Calculated properties

compound  symmetry  theory  shear modulus of elasticity [GPa]  Young's modulus (Y) [GPa]
Cu<sub>2</sub>SnTe<sub>3</sub>  Imm2  r2SCAN  23  61
C<sub>2</sub>Nb<sub>3</sub>  Fddd  r2SCAN+rVV10  122  313
Ga2GeTe  I-42d  r2SCAN  33  83
Ti5Al3C  P63/mcm  PBEsol  79  193
CsO<sub>2</sub>Sm  P6<sub>3</sub>/mmc  r2SCAN  40  102
M-erbium orthotantalate  -  r2SCAN  81  209
Al<sub>3</sub>C<sub>3</sub>Y  P6<sub>3</sub>/mmc  r2SCAN  146  340
Co<sub>2</sub>Ge<sub>2</sub>Nd  I4/mmm  PBEsol  76  192